First-principles data

Q: What does HSE06 (VASP, on relaxed structures) give for B hopping along O-Si⁴⁺-O at a thick rough Si(001)/SiO2 interface, model C (around 34: Si-O-Si 150° and 149°)?
A: The reaction energy of the hop is -0.726 eV and the migration barrier height ΔEm is 1.98 eV.